ThCr2Si2-type Co2S2Tl [I4/mmm]; r²SCAN; theoretical band gap: 0.0 eV